## Fe11O12 (P-1)
r2SCAN+U results
heat of formation: -1.5 eV atom⁻¹

## Bi3AsTe6 (R3m, #160)
r2SCAN+D4 results
G: 18 GPa
elastic modulus (E): 44 GPa

## GaVCo2 (3 3 1) surface (Fm-3m, #225)
r2SCAN results
surface energy γ: 2.7 J m-2

## WSeS (tungsten sulfoselenide) (P-3m1, #164), F in an interstitial position
a hydrogen-like model (on r2SCAN+rVV10's band mass) results
remark: a hydrogen-like estimate
acceptor transition level of the defect above the valence band maximum (HSE06): 0.10 eV
HSE06 depth of the defect's deepest level from the nearer band edge: 0.10 eV